First-principles data

r2SCAN+rVV10 run on Gd-doped polar orthorhombic HfO2 (Pca2₁) with Gd on 6.25% of cation sites and charge-compensating vacancies on 1.56% of O sites, (111)-oriented film, ε = +2% (biaxial), one Hf30Gd2O63 special quasirandom structure, monodomain, x1 along the long cell axis, x3 along P referenced to fluorite (remark: not checked against measurements) finished: piezoelectric constant d33,f of a clamped film (along its normal) = -0.53 pm/V
CCSD(T)//PBE0-D3(BJ) run on gas-phase reaction Si2H6 → SiH2 + SiH4 finished: reaction enthalpy at 298 K = 221.7 kJ/mol
LAK + Boltzmann transport with a constant mean free path run on Zr5Pt3 (#193), DFT-r2SCAN optimised crystal structure (remark: the same calculation in r2SCAN missed its lab check; may not be converged; so anisotropic that a polycrystal's value can lie far from the mean) finished: apparent carrier density from the size of the mean Hall coefficient at 295 K = 1.77 ×10²² cm⁻³, Hall mobility at 295 K per nm of mean free path = 1.70 cm²/(V s)
HSE06-D3//r2SCAN+rVV10 run on XeF2 adsorbed on a bare InP(110) slab, coverage 0.68 per nm², reacted: split into Xe (unbound), F (on P) and F (on In), 2 Xe-F bonds opened (remark: the same calculation in r2SCAN+rVV10 missed its lab check; other products may be lower) finished: reactive adsorption energy from the gas (negative if exothermic) = -5.23 eV